Within r2SCAN+rVV10, LiOH·2H2O (Pm, no. 6) is found to have a volume of 7.8 Å³/atom.

Within r2SCAN meta-GGA, ZnHfN2 (I-42d, no. 122) is found to have a net moment of 0.00 μB/atom.